With PET-OMat-S (machine-learned potential), we obtain for V2Pt3Zn in #123 (under biaxial strain of -1.6% in the (110) plane) a volume of 14.2 Å³ per atom.